Simulation summary

r2SCAN gives Ru substituting for Co at the coincidence interface of Si-terminated CoSi2(111) with N-terminated WC-type TaN(0001) (substituting for Co 1.0 Å from the interface plane, one solute atom per 0.86 nm², matched at 7:12 surface cells, rotated by 10.9°, TaN strained by -2.2% and -2.2%) (remark: not checked against measurements; an idealized interface, with no sites tried inside the TaN; a lower structure may exist; the clean interface may be only metastable) an E<sub>seg</sub> vs. substitutional solute in bulk CoSi<sub>2</sub> (E<sub>seg</sub> < 0: segregation favored) of -1.15 eV.
RPBE//rev-vdW-DF2 predicts that Rh(CH<sub>2</sub>CHCH<sub>2</sub>)<sub>3</sub> on O-precovered Rh(111) (5.1 O/nm²) (surface cell area 1.57 nm²) (remark: the same calculation in rev-vdW-DF2 missed its lab check on clean surfaces; an adsorbed state may be short-lived; it may split as it lands; it binds differently on the clean surface) has a change in adsorption energy relative to the clean surface (positive = weaker binding) of -0.19 eV.
PBEsol ΔSCF on HSE06 geometries gives a Ga atom (bonded to 4 N at 1.87 to 1.99 Å; 3.0 Å from the defect's centre; 1.4 Å into the GaN from the interface at the N face (000-1) of GaN) at a Si dangling bond (backed by three N) (charge 0; spin moment 1 μB; 1.0 Å into the amorphous Si3N4 from the interface at the N face (000-1) of GaN) in a stack of Si<sub>3</sub>N<sub>4</sub> on the polar planes of GaN (remark: atoms' shifts narrowly missed their lab check; one small model of the interface) an initial-state (IS) core-level shift ΔE<sub>IS</sub> of Ga 2p, with the mean binding energy inside the defect-free GaN taken as zero of 0.01 eV and a final-state shift ΔE<sub>fin</sub>(Ga 2p) relative to the defect-free GaN interior mean of -0.01 eV.
optB88-vdW on rev-vdW-DF2 geometries gives an ordered monolayer of the thiol C11H24S (R-SH → RS* + ½ H2, R = undecyl) on bare (110)-oriented RuAl surface (grafting density 3.99 molecules/nm², 1 per simulation cell) (remark: not checked against measurements; r2SCAN+rVV10's magnetism here may be an artefact; noisy by about 0.05 eV) a work function of the unfunctionalized surface of 4.92 eV.